Simulation summary

tetragonal cupric oxide (CuO) (P4_2/mmc), ε_[001] = -1.2%, uniaxial | DFT (PBE) | density of states within about 0.2 eV of the Fermi level 0.546 states/eV per atom | mean Fermi velocity 3.038 10⁵ m/s | energy relative to the unstrained cell 1.256 meV/atom | uniaxial stress, positive in tension -2.765 GPa